Computed values

ordered Hf0.5Zr0.5O2 (Pc, No. 7), oxygen divacancy (VO–VO), polar orthorhombic phase, Hf and Zr in alternate (001) planes, charge -1, spin 1/2, on the O site with 2 Hf and 2 Zr at a mean 2.19 Å and the O site with 2 Hf and 2 Zr at a mean 2.19 Å, about C1 symmetry, nucleus: Zr with 6 O at 2.07 to 2.24 Å, 3.4 Å from the atom with the most spin
functional: hybrid DFT (HSE06)
remark: hardly checked against measurements for such a metal; this charge is never the stable one; the orbital term is left out, and may be large; the isotropic part lacks core polarization
b(⁹¹Zr) (axial hf coupling, A∥ = a + 2b): -2.33 MHz

monoclinic ZrO2 (P21/c), Cl on O's site next to a vacancy of O, charge -2, spin 1/2, on the O site with 4 Zr at a mean 2.21 Å and the O site with 3 Zr at a mean 2.09 Å, about C1 symmetry, nucleus: Zr with 7 O at 2.05 to 2.40 Å, 5.65 Å from the atom with the most spin
functional: r²SCAN on HSE06 geometries
remark: hardly checked against measurements for such a metal; the orbital term is left out, and may be large; the isotropic part lacks core polarization; in a test radical the isotropic part was over 25% off the all-electron value
b(⁹¹Zr) (axial hf coupling, A∥ = a + 2b): 0.68 MHz

α-alumina (R-3c, No. 167), Zr on the Al site (ZrAl), charge -1, spin 1, about C3 symmetry, nucleus: Zr with 6 O at 2.12 to 2.23 Å, part of the defect and with the most spin
functional: PBEsol on HSE06 geometries
remark: hardly checked against measurements for such a metal; the orbital term is left out, and may be large; the isotropic part lacks core polarization
b(⁹¹Zr) (axial hf coupling, A∥ = a + 2b): 9.43 MHz

α-quartz SiO2 (P3221), Zr on Si's site next to a vacancy of O, charge +1, spin 1/2, about C1 symmetry, nucleus: Zr with 3 O at 1.89 Å, part of the defect, 3.03 Å from the atom with the most spin
functional: DD-PBE0 on HSE06 geometries
remark: this charge is never the stable one; the isotropic part lacks core polarization
b(⁹¹Zr) (axial hf coupling, A∥ = a + 2b): -24.3 MHz